Calculated properties

formula & space group & case & method & remark & result \\
\hline
Mg2VO4 & C2/m & - & HSE12 & - & largest spin moment on one atom 0.858 μB \\
Ga$_6$NP$_5$ & Pmm2, orthorhombic & - & DFT (PBEsol) & - & volume 18 Å³ per atom \\
hexagonal perovskite Ba$_5$Ta$_4$O$_{15}$ & - & +3% biaxial strain parallel to (0001), zero out-of-plane strain & r2SCAN meta-GGA & without LO-TO splitting & highest zone-center phonon frequency 832 cm⁻¹ \\
La$_2$GeCN$_4$F$_2$ & C2/m, monoclinic & - & DFT (PBEsol) & - & mean electron effective mass 0.82 electron masses \\
Sr-Ca-Au-Al compound SrCaAuAl & Amm2, orthorhombic & - & r2SCAN meta-GGA & - & formation energy -0.5 eV per atom \\
Ir-Cu compound IrCu$_5$ & R32, rhombohedral & - & r2SCAN meta-GGA & - & resistivity at 300 K 9 μΩ cm \\
cadmium tin fluoride CdSnF$_6$ & Fm-3m, cubic & constrained to the CaSnF$_6$ lattice & PBEsol+D3(BJ)-ATM & - & static dielectric constant 5 \\
Ba-Ca compound BaCa & R-3m, rhombohedral & - & MACE-MPA-0 (machine-learned potential) & - & volume 52 Å³ per atom \\
Zr3N2O3 & Cmcm & - & r2SCAN meta-GGA & without LO-TO splitting & highest zone-center phonon frequency 708 cm⁻¹ \\
PSF$_3$ & Pmn2$_1$, orthorhombic & - & r²SCAN+D4 & - & computed smallest direct gap 5.294 eV \\
lithium bismuth telluride LiBiTe$_2$ & R-3m, rhombohedral & - & DFT (PBEsol) & doubtful & static dielectric constant 70 \\
SnSiO$_4$ & P6$_3$, hexagonal & - & MACE-MPA-0+D3(BJ) (machine-learned potential) & - & formation energy -2.2 eV per atom \\
Y-Pt-Cu compound YPt$_2$Cu & P4/mmm, tetragonal & constrained to the YPt$_2$Pd lattice & N12 & - & lowest optical phonon at the zone centre (negative if imaginary) 69.52 cm⁻¹ \\
Ca-Mg-Zn-Cd compound CaMgZn$_2$Cd & I-4m2, tetragonal & - & HSE03 & - & computed band gap 0.0 eV \\
strontium manganese palladium oxide Sr$_4$MnPdO$_6$ & C2/m, monoclinic & - & r2SCAN meta-GGA & - & mean distance from Mn to its 4 nearest neighbours 1.916 Å; mean distance from Pd to its 4 nearest neighbours 2.078 Å \\
YCu2Ag2Zn2 & Imm2 & - & DFT (PBEsol) & - & longitudinal speed of sound in a polycrystal 4.242 km/s; transverse speed of sound in a polycrystal 1.941 km/s; elastic Debye temperature 258.9 K \\
Ga$_4$Te$_3$Se & P3m1, trigonal & - & HSE06+D3 & - & lowest optical phonon at the zone centre (negative if imaginary) 16.53 cm⁻¹ \\
TaCo3 & I4/mmm & - & r2SCAN meta-GGA & - & computed band gap 0.0 eV \\
cesium cadmium tin telluride Cs$_2$Cd$_2$SnTe$_4$ & C2/m, monoclinic & -2% [100] uniaxial strain & r2SCAN meta-GGA & - & longest distance from Te to its first shell of neighbours 3.283 Å; mean transverse strain 0.432 % \\
Sn$_3$Pb$_3$Si$_4$Ge$_2$ & Cm, monoclinic & - & MACE-MPA-0 (machine-learned potential) & - & transverse speed of sound in a polycrystal 1.563 km/s; elastic Debye temperature 170.1 K \\
TaWGeSi$_3$ & P4mm, tetragonal & biaxial ε$_∥$ = +0.8%, (100) plane & DFT (PBEsol) & - & lowest optical phonon at the zone centre (negative if imaginary) 134.0 cm⁻¹ \\
Sn$_2$Bi$_2$Te$_2$S$_3$ & Cm, monoclinic & - & r2SCAN meta-GGA & doubtful: the cell and its end members may not have kept one structure & energy of mixing from Sn2Bi2Te5 and Sn2Bi2S5 in the Cm structure 33.81 meV/atom \\
InAl$_4$Sb$_3$As$_2$ & R3m, rhombohedral & constrained to the GaAl$_4$Sb$_3$As$_2$ lattice & r2SCAN meta-GGA & - & mean distance to the nearest neighbour 2.557 Å; mean distance from the In site to its 4 nearest neighbours 2.607 Å \\
La-Cd compound La$_3$Cd$_2$ & I4/mmm, tetragonal & - & AM05 & - & volume 30 Å³ per atom \\
ZrTiAgIn & P4mm & on the lattice of ZrTiCuIn & DFT (PBEsol) & - & resistivity at 300 K 19 μΩ cm \\
Zn$_6$S$_3$Se$_2$Te & P3m1, trigonal & biaxial ε$_∥$ = -0.75%, (0001) plane & r2SCAN meta-GGA & without LO-TO splitting & highest zone-center phonon frequency 333 cm⁻¹ \\
Tl$_2$PdCl$_3$Br & Amm2, orthorhombic & - & TASK & - & computed smallest direct gap 1.896 eV \\
NiPSe$_3$ & C2/m, monoclinic & biaxial ε$_∥$ = +3.6%, (001) plane & HSE06 hybrid DFT & not the ground state & net magnetic moment 0.4 μB per atom \\
MoN & P63/mmc & +1.2% biaxial strain in the (11-20) plane & SevenNet-0 (machine-learned potential) & - & lowest optical phonon at the zone centre (negative if imaginary) 80.66 cm⁻¹ \\
Cd$_3$Zn$_3$O$_2$Te$_4$ & Cm, monoclinic & - & MACE-MPA-0 (machine-learned potential) & - & lowest optical phonon at the zone centre (negative if imaginary) 21.03 cm⁻¹ \\
Ga4Al2PSb5 & P3m1 & - & HSE06 hybrid DFT & - & volume 28 Å³ per atom \\
CaPtIn5 & P4/mmm & - & PET-OMat-S (machine-learned potential) & without LO-TO splitting & highest zone-center phonon frequency 182 cm⁻¹ \\